{"formula": "Y4SnTe4", "sg": "C2/m", "xc": "r2SCAN+rVV10", "√⟨u²⟩ per Cartesian component for Y at 298 K [Å]": 0.094, "√⟨u²⟩ per Cartesian component for Sn at 298 K [Å]": 0.084, "√⟨u²⟩ per Cartesian component for Te at 298 K [Å]": 0.097}
{"formula": "RbCu₃S₂", "sg": "C2/m", "xc": "r²SCAN", "average vibrational frequency of the rubidium atoms [cm^-1]": 81, "average vibrational frequency of the copper atoms [cm^-1]": 110, "average vibrational frequency of the sulfur atoms [cm^-1]": 233}